Calculated properties

r2SCAN+rVV10 gives the reaction Si-Si + H2 → Si-H + H-Si of one molecule with one Si-Si bond in hydrogenated silicon-rich silicon nitride (SRN, a-SiN:H, H atomic fraction 13%) represented by Si$_{52}$N$_{56}$H$_{16}$ (at one 2.6 Å bond picked for a low transition state, with the attacked Si bonded to 2 N and 2 Si, and the leaving Si to 1 N and 3 Si at angles of 109°, 112° and 126° to the bond, with the molecule beside it, before it reacts) (remark: the glass is a bond-switching model) a distance from the attacked Si to the leaving Si of 2.60 Å, a distance from the attacked Si to the molecule's attacking H of 3.52 Å, a distance from the molecule's attacking H to the transferred H of 0.75 Å and a distance from the leaving Si to the transferred H of 4.04 Å.